Calculated properties

Crystal; System; Functional; Isotropic elastic dipole in charge state 0 (positive for lattice expansion) [eV]
c-silicon; interstitial Cu, most favourable atomic arrangement for each defect charge; HSE06; 3.0